Computed values

Task: estimate the PBEsol result for a titanium orthosilicate(100) slab (space group P-421m) (6.6-Å-thick slab).
Answer: calculated minimum vertical band gap 2.209 eV